DFT results

Within r2SCAN with semicore states, an O atom (bonded to 1 In and 2 Ga at 1.83 to 2.07 Å) in low-density a-InGaZnO4 (ρ = 5.24 g/cm³) (quenched sample no. 4, free of defects) (remark: such values missed their lab check; a learned potential made the glass) is found to have a quadrupole coupling C_Q of ¹⁷O of 4.70 MHz.